Relaxed structures from a DFT study of SiH3 adsorbed on Si-terminated IrSi(011) (axes b < a < c) precovered with 8.9 CH3 per nm²

They can include metastable forms and reference structures, such as a clean host or a free molecule. Learned potentials proposed many of the starting structures, and made any amorphous part.

A slab (C14H45Ir48Si49), relaxed in rev-vdW-DF2 with the first 48 atoms held:
156
Lattice="13.176 0 0 -5.5698 11.9409 0 0 0 22.5" pbc="T T F"
Si 6.923 2.416 6
Si -0.296 2.818 6
Si 2.237 5.401 6
Si 8.194 5.803 6
Si -2.449 8.386 6
Si 3.507 8.788 6
Si 6.04 11.371 6
Si -1.179 11.774 6
Ir 0.398 0.6 6.788
Ir 4.62 2.107 6.788
Ir 8.888 3.585 6.788
Ir -0.066 5.092 6.788
Ir 4.201 6.571 6.788
Ir 8.423 8.078 6.788
Ir -0.485 9.556 6.788
Ir 3.737 11.063 6.788
Ir 6.696 0.194 7.05
Ir 10.963 1.672 7.05
Ir 2.009 3.179 7.05
Ir 6.277 4.657 7.05
Ir -2.677 6.164 7.05
Ir 1.59 7.643 7.05
Ir 5.812 9.15 7.05
Ir -3.096 10.628 7.05
Si 2.703 0.961 7.837
Si 8.66 1.364 7.837
Si 11.193 3.947 7.837
Si 3.973 4.349 7.837
Si 6.506 6.932 7.837
Si -0.713 7.334 7.837
Si 1.82 9.917 7.837
Si 7.777 10.319 7.837
Si 12.434 0.724 8.916
Si 5.215 1.126 8.916
Si 7.747 3.709 8.916
Si 0.528 4.111 8.916
Si 3.061 6.694 8.916
Si 9.018 7.096 8.916
Si -1.625 9.68 8.916
Si 4.331 10.082 8.916
Ir 10.131 0.415 9.704
Ir 1.222 1.894 9.704
Ir 5.444 3.401 9.704
Ir 9.712 4.879 9.704
Ir 0.758 6.386 9.704
Ir 5.025 7.864 9.704
Ir -3.929 9.371 9.704
Ir 0.339 10.849 9.704
Ir 7.111 5.926 9.849
Ir 7.503 1.472 9.927
Ir 11.794 2.952 9.927
Ir 2.811 4.471 9.926
Ir -1.866 7.457 9.929
Ir 6.62 10.434 9.918
Ir -2.268 11.907 9.94
Ir 2.425 8.945 9.984
Si 4.822 5.622 10.641
Si 7.317 8.219 10.645
Si 3.485 2.275 10.677
Si 9.52 2.629 10.662
Si -1.194 5.26 10.676
Si 0.141 8.601 10.693
Si 2.635 11.231 10.74
Si -4.553 11.588 10.678
Si 5.143 11.391 11.848
Si 0.088 2.025 11.863
Si 6.02 2.404 11.851
Si 8.581 5.01 11.86
Si 1.316 5.429 11.87
Si 3.856 7.976 11.852
Si -3.333 8.417 11.851
Si -0.791 10.968 11.864
Ir 6.267 4.713 12.363
Ir 5.816 9.129 12.543
Ir 6.686 0.224 12.643
Ir 10.99 1.701 12.64
Ir 8.304 2.727 12.607
Ir 1.995 3.227 12.633
Ir 3.66 5.699 12.631
Ir -2.691 6.227 12.616
Ir 7.873 7.238 12.645
Ir -3.061 10.638 12.645
Ir 4.052 1.267 12.658
Ir -0.663 4.251 12.66
Ir 1.631 7.632 12.708
Ir -1 8.686 12.678
Ir 7.464 11.673 12.654
Ir 3.197 10.235 12.878
Si 4.395 3.541 13.548
Si 1.772 0.932 13.617
Si 10.189 3.94 13.582
Si -0.374 6.468 13.641
Si 5.66 6.772 13.584
Si 8.092 9.479 13.596
Si 9.002 0.634 13.671
Si 0.877 9.886 13.679
H 3.192 9.891 14.547
C 6.121 0.841 14.622
C 11.783 1.629 14.64
C 9.885 6.807 14.599
Si 4.933 9.769 14.592
C -2.35 10.352 14.644
H -0.446 2.166 14.663
C 1.568 3.806 14.652
H 1.715 4.879 14.749
C 2.428 7.322 14.674
H 5.023 0.803 14.778
H 6.432 1.879 14.769
H 8.8 6.652 14.779
H 3.387 7.828 14.775
H -3.075 7.865 14.754
H -1.87 9.363 14.786
H 0.527 3.606 14.944
H 2.61 6.268 14.928
H -1.593 11.106 14.864
H 11.978 0.596 14.961
H 5.436 11.016 15.212
H 6.568 0.224 15.397
H 11.12 2.09 15.375
H 2.217 3.302 15.368
C 4.598 3.521 15.447
C 9.733 3.976 15.434
H -2.771 6.231 15.361
H 1.761 7.729 15.437
H -3.136 10.422 15.394
C 1.727 0.922 15.53
C -0.394 6.297 15.549
C 5.827 6.52 15.467
C 7.963 9.433 15.504
C 8.934 0.623 15.589
H 8.862 4.636 15.556
H 6.307 5.538 15.579
C 0.664 9.831 15.587
H 5.663 3.571 15.708
H 9.427 2.978 15.755
H -0.943 5.385 15.816
H 4.771 8.862 15.771
H 7.04 8.912 15.78
H 2.742 1.039 15.941
H 1.097 1.712 15.947
H 4.18 2.609 15.893
H 4.101 4.391 15.896
H 0.232 8.862 15.864
H 7.888 10.443 15.927
H 2.925 11.62 15.937
H -4.238 11.911 15.894
H 9.921 0.714 16.05
H 8.299 1.436 15.965
H 0.609 6.205 15.977
H 4.864 6.502 15.996
H -0.895 7.151 16.029
H 6.473 7.258 15.953
H 8.788 8.903 15.998
H -0.017 10.597 15.969
H 10.529 4.322 16.111
H 1.624 9.935 16.113

A slab (C14H45Ir48Si49), relaxed in rev-vdW-DF2 with the first 48 atoms held:
156
Lattice="13.176 0 0 -5.5698 11.9409 0 0 0 22.5" pbc="T T F"
Si 6.923 2.416 6
Si -0.296 2.818 6
Si 2.237 5.401 6
Si 8.194 5.803 6
Si -2.449 8.386 6
Si 3.507 8.788 6
Si 6.04 11.371 6
Si -1.179 11.774 6
Ir 0.398 0.6 6.788
Ir 4.62 2.107 6.788
Ir 8.888 3.585 6.788
Ir -0.066 5.092 6.788
Ir 4.201 6.571 6.788
Ir 8.423 8.078 6.788
Ir -0.485 9.556 6.788
Ir 3.737 11.063 6.788
Ir 6.696 0.194 7.05
Ir 10.963 1.672 7.05
Ir 2.009 3.179 7.05
Ir 6.277 4.657 7.05
Ir -2.677 6.164 7.05
Ir 1.59 7.643 7.05
Ir 5.812 9.15 7.05
Ir -3.096 10.628 7.05
Si 2.703 0.961 7.837
Si 8.66 1.364 7.837
Si 11.193 3.947 7.837
Si 3.973 4.349 7.837
Si 6.506 6.932 7.837
Si -0.713 7.334 7.837
Si 1.82 9.917 7.837
Si 7.777 10.319 7.837
Si 12.434 0.724 8.916
Si 5.215 1.126 8.916
Si 7.747 3.709 8.916
Si 0.528 4.111 8.916
Si 3.061 6.694 8.916
Si 9.018 7.096 8.916
Si -1.625 9.68 8.916
Si 4.331 10.082 8.916
Ir 10.131 0.415 9.704
Ir 1.222 1.894 9.704
Ir 5.444 3.401 9.704
Ir 9.712 4.879 9.704
Ir 0.758 6.386 9.704
Ir 5.025 7.864 9.704
Ir -3.929 9.371 9.704
Ir 0.339 10.849 9.704
Ir 7.118 5.929 9.849
Ir 7.505 1.458 9.939
Ir -1.378 2.953 9.927
Ir -1.868 7.457 9.927
Ir 2.417 8.919 9.859
Ir 6.619 10.438 9.924
Ir -2.271 11.912 9.945
Ir 2.84 4.501 10.019
Si 4.843 5.654 10.649
Si 7.308 8.229 10.633
Si 3.474 2.275 10.707
Si 9.519 2.622 10.664
Si -1.196 5.254 10.677
Si 0.136 8.614 10.657
Si -4.556 11.594 10.688
Si 2.651 11.176 10.764
Si 3.842 7.975 11.835
Si -3.347 8.431 11.847
Si 0.122 2.041 11.888
Si 6.009 2.391 11.864
Si 8.563 4.992 11.858
Si 1.303 5.39 11.89
Si -0.807 10.984 11.861
Si 5.137 11.374 11.855
Ir 6.238 4.721 12.339
Ir 1.524 7.732 12.406
Ir 10.99 1.694 12.633
Ir 8.289 2.712 12.609
Ir -2.702 6.216 12.604
Ir 7.886 7.237 12.611
Ir -1.048 8.701 12.644
Ir 5.81 9.103 12.567
Ir 6.681 0.189 12.663
Ir 4.054 1.277 12.689
Ir -0.667 4.255 12.676
Ir 3.565 5.725 12.711
Ir -3.068 10.656 12.668
Ir 7.456 11.673 12.662
Ir 1.993 3.233 12.769
Ir 3.22 10.232 12.936
Si 4.389 3.567 13.6
Si 10.179 3.919 13.581
Si -0.408 6.509 13.582
Si 5.711 6.753 13.584
Si 8.088 9.475 13.601
Si 8.998 0.625 13.685
Si 1.763 0.926 13.665
Si 0.903 9.815 13.654
C 6.034 0.714 14.636
C 11.781 1.575 14.632
C 9.906 6.775 14.601
H 3.183 9.723 14.581
Si 4.922 9.715 14.637
H 4.924 0.783 14.719
H -0.452 2.119 14.667
C 3.152 6.563 14.655
H 2.085 6.806 14.693
H -3.094 7.841 14.747
C -2.321 10.321 14.653
C 1.542 3.799 14.783
H 8.839 6.576 14.802
H -1.92 9.298 14.789
H 11.98 0.536 14.934
H 6.423 1.706 14.873
H 1.601 4.88 14.859
H 3.67 7.492 14.902
H -1.502 11.011 14.868
H 0.529 3.506 15.088
H -2.703 6.225 15.35
H 5.417 10.952 15.289
H 6.344 0.01 15.409
H 11.115 2.015 15.375
C 9.799 3.96 15.448
H 3.375 5.814 15.422
C 6.1 6.455 15.432
H -3.093 10.451 15.41
H 2.25 3.363 15.493
C 4.709 3.458 15.481
H 6.422 5.407 15.489
C -0.325 6.469 15.496
C 7.972 9.428 15.51
C 8.892 0.64 15.598
C 1.732 0.895 15.577
H 8.942 4.626 15.62
C 0.849 9.597 15.554
H 5.788 3.434 15.681
H 6.954 7.07 15.738
H 9.505 2.965 15.79
H 1.26 8.597 15.751
H 4.821 8.778 15.799
H 7.055 8.907 15.807
H 4.264 2.55 15.907
H -0.763 5.528 15.858
H 0.695 6.523 15.893
H -0.891 7.31 15.92
H 7.9 10.443 15.921
H 2.873 11.639 15.935
H -4.224 11.884 15.95
H 2.752 1.016 15.973
H 8.25 1.457 15.953
H 1.107 1.686 16.001
H 4.295 4.322 16.017
H 8.808 8.91 15.997
H -0.159 9.645 15.984
H 9.868 0.724 16.084
H 10.637 4.304 16.074
H 5.287 6.615 16.149
H 1.487 10.311 16.089

A slab (C14H45Ir48Si49), relaxed in rev-vdW-DF2 with the first 48 atoms held:
156
Lattice="13.176 0 0 -5.5698 11.9409 0 0 0 22.5" pbc="T T F"
Si 6.923 2.416 6
Si -0.296 2.818 6
Si 2.237 5.401 6
Si 8.194 5.803 6
Si -2.449 8.386 6
Si 3.507 8.788 6
Si 6.04 11.371 6
Si -1.179 11.774 6
Ir 0.398 0.6 6.788
Ir 4.62 2.107 6.788
Ir 8.888 3.585 6.788
Ir -0.066 5.092 6.788
Ir 4.201 6.571 6.788
Ir 8.423 8.078 6.788
Ir -0.485 9.556 6.788
Ir 3.737 11.063 6.788
Ir 6.696 0.194 7.05
Ir 10.963 1.672 7.05
Ir 2.009 3.179 7.05
Ir 6.277 4.657 7.05
Ir -2.677 6.164 7.05
Ir 1.59 7.643 7.05
Ir 5.812 9.15 7.05
Ir -3.096 10.628 7.05
Si 2.703 0.961 7.837
Si 8.66 1.364 7.837
Si 11.193 3.947 7.837
Si 3.973 4.349 7.837
Si 6.506 6.932 7.837
Si -0.713 7.334 7.837
Si 1.82 9.917 7.837
Si 7.777 10.319 7.837
Si 12.434 0.724 8.916
Si 5.215 1.126 8.916
Si 7.747 3.709 8.916
Si 0.528 4.111 8.916
Si 3.061 6.694 8.916
Si 9.018 7.096 8.916
Si -1.625 9.68 8.916
Si 4.331 10.082 8.916
Ir 10.131 0.415 9.704
Ir 1.222 1.894 9.704
Ir 5.444 3.401 9.704
Ir 9.712 4.879 9.704
Ir 0.758 6.386 9.704
Ir 5.025 7.864 9.704
Ir -3.929 9.371 9.704
Ir 0.339 10.849 9.704
Ir 11.789 2.953 9.948
Ir 2.814 4.456 9.917
Ir 7.103 5.931 9.917
Ir -1.873 7.458 9.931
Ir 2.429 8.922 9.858
Ir 6.62 10.438 9.938
Ir -2.267 11.905 9.929
Ir 7.527 1.503 10.005
Si 4.814 5.629 10.637
Si 0.147 8.609 10.643
Si 3.503 2.258 10.687
Si 9.518 2.658 10.732
Si -1.2 5.262 10.676
Si 7.294 8.235 10.683
Si 2.612 11.211 10.693
Si -4.544 11.584 10.68
Si 0.073 1.998 11.845
Si 8.594 5 11.841
Si 1.351 5.417 11.842
Si 6.047 2.392 11.856
Si 3.899 7.997 11.873
Si -3.362 8.388 11.859
Si -0.765 10.977 11.855
Si 5.145 11.389 11.857
Ir 1.593 7.722 12.386
Ir 1.979 3.203 12.588
Ir 6.262 4.667 12.559
Ir 3.629 5.712 12.611
Ir -1.023 8.69 12.626
Ir 5.799 9.182 12.628
Ir -3.039 10.625 12.626
Ir 6.655 0.208 12.726
Ir 4.067 1.285 12.697
Ir 11.003 1.676 12.662
Ir -0.605 4.262 12.656
Ir -2.675 6.205 12.652
Ir 7.845 7.213 12.664
Ir 3.184 10.237 12.686
Ir 7.48 11.659 12.664
Ir 8.364 2.731 12.875
Si -0.275 6.548 13.548
Si 1.797 0.906 13.605
Si 4.267 3.552 13.612
Si 5.551 6.859 13.591
Si 8.126 9.454 13.614
Si 0.962 9.776 13.606
Si 9.015 0.494 13.696
Si 10.385 3.943 13.684
H 8.069 2.485 14.502
C 1.327 3.819 14.536
C 11.793 1.289 14.625
Si 7.317 4.145 14.564
C 5.18 9.629 14.635
C -2.198 10.338 14.59
H 12.19 0.255 14.742
C 5.884 0.686 14.666
H 4.778 0.867 14.7
H 0.216 3.827 14.664
H 1.676 4.837 14.726
C -3.079 6.878 14.65
H -2.972 7.96 14.701
H -1.34 10.991 14.732
H -0.554 1.971 14.818
H -1.84 9.308 14.78
H 4.095 9.452 14.794
H 5.391 10.679 14.846
H 6.334 1.611 15.037
H 9.072 6.639 14.961
H 8.241 5.145 15.141
H 1.698 3.168 15.322
H 11.054 1.409 15.416
H -2.396 6.434 15.373
C -0.047 6.522 15.445
H 5.698 9.023 15.376
H -2.93 10.557 15.364
H 0.476 11.83 15.399
C 1.687 0.799 15.52
C 4.097 3.491 15.517
C 5.335 6.728 15.482
C 8.108 9.314 15.525
C 1.101 9.581 15.498
C 8.982 0.385 15.608
C 10.499 3.887 15.596
H 5.246 5.666 15.738
H 1.024 6.553 15.685
H 1.544 8.59 15.664
H 3.519 2.602 15.791
H 6.739 3.564 15.81
H 4.405 7.222 15.805
H 7.597 8.383 15.798
H -4.395 11.807 15.779
H 7.945 0.204 15.908
H -1.642 3.684 15.908
H 3.552 4.375 15.878
H -0.477 5.622 15.904
H -0.517 7.405 15.897
H 1.782 10.319 15.936
H 2.686 0.771 15.979
H 1.116 1.606 15.99
H 9.868 3.085 15.997
H -4.072 9.265 15.975
H 0.14 9.624 16.032
H 7.559 10.148 15.985
H 4.031 11.518 16.018
H 9.281 1.322 16.093
H 5.046 3.435 16.052
H 10.176 4.816 16.075
H 6.168 7.142 16.066

A slab (C14H45Ir48Si49), relaxed in rev-vdW-DF2 with the first 48 atoms held:
156
Lattice="13.176 0 0 -5.5698 11.9409 0 0 0 22.5" pbc="T T F"
Si 6.923 2.416 6
Si -0.296 2.818 6
Si 2.237 5.401 6
Si 8.194 5.803 6
Si -2.449 8.386 6
Si 3.507 8.788 6
Si 6.04 11.371 6
Si -1.179 11.774 6
Ir 0.398 0.6 6.788
Ir 4.62 2.107 6.788
Ir 8.888 3.585 6.788
Ir -0.066 5.092 6.788
Ir 4.201 6.571 6.788
Ir 8.423 8.078 6.788
Ir -0.485 9.556 6.788
Ir 3.737 11.063 6.788
Ir 6.696 0.194 7.05
Ir 10.963 1.672 7.05
Ir 2.009 3.179 7.05
Ir 6.277 4.657 7.05
Ir -2.677 6.164 7.05
Ir 1.59 7.643 7.05
Ir 5.812 9.15 7.05
Ir -3.096 10.628 7.05
Si 2.703 0.961 7.837
Si 8.66 1.364 7.837
Si 11.193 3.947 7.837
Si 3.973 4.349 7.837
Si 6.506 6.932 7.837
Si -0.713 7.334 7.837
Si 1.82 9.917 7.837
Si 7.777 10.319 7.837
Si 12.434 0.724 8.916
Si 5.215 1.126 8.916
Si 7.747 3.709 8.916
Si 0.528 4.111 8.916
Si 3.061 6.694 8.916
Si 9.018 7.096 8.916
Si -1.625 9.68 8.916
Si 4.331 10.082 8.916
Ir 10.131 0.415 9.704
Ir 1.222 1.894 9.704
Ir 5.444 3.401 9.704
Ir 9.712 4.879 9.704
Ir 0.758 6.386 9.704
Ir 5.025 7.864 9.704
Ir -3.929 9.371 9.704
Ir 0.339 10.849 9.704
Ir 7.508 1.466 9.946
Ir 11.793 2.954 9.934
Ir 2.814 4.465 9.917
Ir 7.106 5.934 9.921
Ir -1.871 7.462 9.936
Ir 2.425 8.928 9.867
Ir 6.62 10.441 9.916
Ir -2.269 11.907 9.941
Si 3.491 2.273 10.68
Si 9.517 2.627 10.67
Si -1.199 5.264 10.674
Si 4.826 5.622 10.658
Si 7.304 8.24 10.653
Si 0.153 8.604 10.665
Si -4.552 11.59 10.685
Si 2.648 11.185 10.763
Si 5.13 11.408 11.845
Si 0.092 2.029 11.862
Si 6.046 2.423 11.851
Si 8.598 5.03 11.857
Si 1.33 5.432 11.859
Si 3.871 8.007 11.858
Si -3.36 8.414 11.866
Si -0.786 10.973 11.857
Ir 1.585 7.737 12.437
Ir 8.36 2.737 12.643
Ir 1.998 3.234 12.63
Ir 6.315 4.685 12.598
Ir 3.623 5.71 12.608
Ir -1.027 8.7 12.643
Ir 5.821 9.179 12.57
Ir 6.687 0.218 12.654
Ir 4.064 1.272 12.663
Ir 11.004 1.702 12.658
Ir -0.635 4.276 12.659
Ir -2.683 6.236 12.659
Ir 7.837 7.241 12.651
Ir -3.058 10.644 12.651
Ir 7.468 11.68 12.664
Ir 3.216 10.255 12.947
Si 1.786 0.942 13.612
Si 4.34 3.534 13.588
Si 10.264 3.944 13.622
Si -0.303 6.536 13.573
Si 5.521 6.9 13.572
Si 8.104 9.474 13.616
Si 8.999 0.634 13.711
Si 0.917 9.816 13.663
H 3.206 9.652 14.548
C 5.991 0.75 14.611
C 11.858 1.575 14.621
C 1.564 3.906 14.624
C 7.095 4.516 14.597
Si 4.971 9.945 14.611
C -2.307 10.374 14.646
H 4.88 0.809 14.684
H -0.542 2.335 14.739
H 1.928 4.934 14.748
H 8.003 5.113 14.676
C -3.133 6.839 14.67
H 12.335 0.597 14.793
H 0.478 3.925 14.822
H -2.976 7.913 14.767
H -1.919 9.355 14.815
H -1.476 11.057 14.831
H 6.36 1.746 14.864
H 7.363 3.476 14.858
H 8.995 6.643 14.947
H 5.425 11.274 15.072
H 6.291 0.049 15.39
H 11.12 1.709 15.409
H 2.02 3.277 15.383
H 6.396 4.869 15.355
H -2.496 6.33 15.395
C 5.054 6.82 15.419
H -3.075 10.549 15.397
C 1.661 0.877 15.524
C 4.376 3.352 15.497
C 10.178 3.932 15.532
C -0.092 6.504 15.47
C 7.991 9.319 15.52
C 8.831 0.712 15.621
H 4.114 7.373 15.556
C 0.861 9.646 15.566
H 4.842 5.78 15.677
H 0.975 6.562 15.725
H 7.312 8.486 15.743
H 3.829 2.445 15.775
H 1.306 8.665 15.78
H -4.441 11.905 15.815
H 8.21 1.562 15.934
H 1.103 1.72 15.944
H 9.744 2.993 15.885
H 5.39 3.252 15.896
H 9.561 4.741 15.933
H -0.498 5.583 15.912
H -0.598 7.363 15.928
H 4.931 9.21 15.903
H 2.654 0.847 15.996
H 11.186 4.026 15.966
H 3.89 4.196 16.004
H -4.232 9.1 16.016
H -0.147 9.673 16
H 7.569 10.229 15.976
H 2.767 11.736 15.967
H 9.788 0.769 16.15
H 5.796 7.212 16.129
H 1.48 10.392 16.079

A slab (C14H42Ir48Si48), relaxed in rev-vdW-DF2 with the first 48 atoms held:
152
Lattice="13.176 0 0 -5.5698 11.9409 0 0 0 22.5" pbc="T T F"
Si 6.923 2.416 6
Si -0.296 2.818 6
Si 2.237 5.401 6
Si 8.194 5.803 6
Si -2.449 8.386 6
Si 3.507 8.788 6
Si 6.04 11.371 6
Si -1.179 11.774 6
Ir 0.398 0.6 6.788
Ir 4.62 2.107 6.788
Ir 8.888 3.585 6.788
Ir -0.066 5.092 6.788
Ir 4.201 6.571 6.788
Ir 8.423 8.078 6.788
Ir -0.485 9.556 6.788
Ir 3.737 11.063 6.788
Ir 6.696 0.194 7.05
Ir 10.963 1.672 7.05
Ir 2.009 3.179 7.05
Ir 6.277 4.657 7.05
Ir -2.677 6.164 7.05
Ir 1.59 7.643 7.05
Ir 5.812 9.15 7.05
Ir -3.096 10.628 7.05
Si 2.703 0.961 7.837
Si 8.66 1.364 7.837
Si 11.193 3.947 7.837
Si 3.973 4.349 7.837
Si 6.506 6.932 7.837
Si -0.713 7.334 7.837
Si 1.82 9.917 7.837
Si 7.777 10.319 7.837
Si 12.434 0.724 8.916
Si 5.215 1.126 8.916
Si 7.747 3.709 8.916
Si 0.528 4.111 8.916
Si 3.061 6.694 8.916
Si 9.018 7.096 8.916
Si -1.625 9.68 8.916
Si 4.331 10.082 8.916
Ir 10.131 0.415 9.704
Ir 1.222 1.894 9.704
Ir 5.444 3.401 9.704
Ir 9.712 4.879 9.704
Ir 0.758 6.386 9.704
Ir 5.025 7.864 9.704
Ir -3.929 9.371 9.704
Ir 0.339 10.849 9.704
Ir 7.503 1.486 9.921
Ir -1.38 2.956 9.929
Ir 2.819 4.479 9.939
Ir 7.119 5.934 9.864
Ir -1.866 7.458 9.938
Ir 2.415 8.918 9.925
Ir 6.62 10.45 9.87
Ir -2.267 11.913 9.946
Si 3.488 2.278 10.69
Si 9.521 2.634 10.676
Si -1.193 5.26 10.691
Si 4.842 5.618 10.661
Si 7.303 8.233 10.661
Si 0.14 8.607 10.696
Si 2.61 11.233 10.673
Si -4.557 11.59 10.687
Si 0.126 2.053 11.873
Si 6.043 2.444 11.869
Si 8.6 4.996 11.88
Si 1.335 5.437 11.882
Si 3.902 7.983 11.875
Si -3.336 8.419 11.863
Si -0.78 11.001 11.881
Si 5.172 11.397 11.879
Ir 6.281 4.753 12.43
Ir 5.886 9.172 12.402
Ir 6.724 0.255 12.642
Ir 11.024 1.714 12.625
Ir 8.339 2.714 12.641
Ir 3.669 5.72 12.64
Ir -2.682 6.229 12.649
Ir 3.206 10.19 12.627
Ir 4.074 1.286 12.673
Ir 2.029 3.254 12.674
Ir -0.639 4.267 12.68
Ir 7.886 7.236 12.658
Ir 1.641 7.672 12.671
Ir -1.002 8.712 12.683
Ir -3.062 10.639 12.657
Ir 7.492 11.712 12.678
Si 9.085 0.477 13.583
Si 1.809 0.948 13.634
Si 4.418 3.552 13.576
Si 10.218 3.925 13.605
Si -0.349 6.5 13.64
Si 5.64 6.895 13.568
Si 8.022 9.503 13.598
Si 0.928 9.921 13.616
C 11.768 1.536 14.638
C 9.875 6.783 14.638
C -2.365 10.261 14.648
C 6.354 0.915 14.66
H 6.595 1.982 14.749
C 1.624 3.844 14.697
C 2.459 7.542 14.66
H -1.76 9.329 14.72
H -0.542 2.191 14.761
H 1.838 4.91 14.806
H 8.797 6.59 14.812
H -3.118 7.847 14.809
H 3.265 8.28 14.773
H 12.095 0.503 14.865
H 5.29 0.787 14.924
H 2.899 6.55 14.864
H 0.568 3.692 14.969
H -1.71 11.077 14.967
C 9.311 0.057 15.43
H 6.946 0.368 15.395
H 11.022 1.806 15.386
H 2.234 3.292 15.414
H -2.761 6.212 15.393
H 1.704 7.727 15.421
H -3.169 10.139 15.377
C 1.81 0.936 15.543
C 4.693 3.59 15.466
C 9.77 3.89 15.461
C -0.354 6.329 15.547
C 5.598 6.978 15.469
C 7.764 9.524 15.487
C 0.729 9.895 15.519
H 8.938 4.586 15.632
H 6.687 9.368 15.63
H 4.738 11.551 15.554
H 9.403 2.888 15.713
H 5.745 3.845 15.664
H 3.01 11.235 15.715
H -0.932 5.435 15.818
H 5.212 7.943 15.824
H 0.196 8.984 15.813
H 2.789 1.265 15.926
H 4.064 4.365 15.926
H 4.967 6.184 15.884
H 6.62 6.851 15.86
H 8.013 10.495 15.933
H 0.146 10.747 15.883
H -3.933 11.866 15.919
H 1.04 1.589 15.97
H 4.468 2.631 15.951
H 0.65 6.199 15.964
H -0.823 7.196 16.036
H 8.302 8.732 16.029
H 1.696 9.896 16.041
H 9.218 0.9 16.131
H 10.588 4.145 16.152
